Calculated properties

| Formula | Symmetry | Case | Method | Remark | Result |
|---|---|---|---|---|---|
| alpha-cristobalite SiO$_{2}$ (101) surface carrying 4.9 × 10¹⁴ single silanols/cm² | - | band of the O-H stretch of OH bonded to Si (2 modes per cell) at the reacting site after the step La-O-H* + HfCl4 → La-O-HfCl3* + HCl (earlier: LaCp3 binds at O-H and loses Cp as CpH, then H2O replaces the grafted group's Cp with OH, releasing CpH (twice)), 1.6 nm² cell | r²SCAN+rVV10 | such values missed their lab check in r2SCAN+rVV10; the product may have lower forms | lowest harmonic frequency in the band 3785 cm⁻¹; ω$_{harm}$ (highest mode of the band) 3809 cm⁻¹ |
| gas-phase dissociative electron attachment e⁻ + Zr(iPr)Cl3 → Zr(iPr)Cl2⁻ (rearranged) + Cl | - | - | CCSD(T)//ωB97X-D3(BJ) | not checked against measurements; a ground state's spin is unsure | thermochemical onset at 0 K 4.11 eV |
| hexagonal ruthenium metal | #194 | substitutional rhodium | optB86b-vdW on r²SCAN geometries | not checked against measurements | E$_{sol}$(Rh) vs. bulk Rh -0.02 eV |
| penetration of atomic fluorine into the silicon-terminated (011) surface of IrSi | - | axes b < a < c, 1.3 F atoms/nm², from its most stable site up to 2.15 Å deep to that 2.15 to 4.3 Å deep | BEEF-vdW + harmonic transition-state theory on rescaled rev-vdW-DF2 geometries and vibrations | not checked against measurements; a host atom moved far off its site; a whole plane shifted sideways, so it may depend on the slab's size | decimal logarithm of the rate constant k in reciprocal seconds at 200 °C 2.3; decimal logarithm of the rate constant k in reciprocal seconds at 300 °C 4.1; decimal logarithm of the rate constant k in reciprocal seconds at 400 °C 5.3 |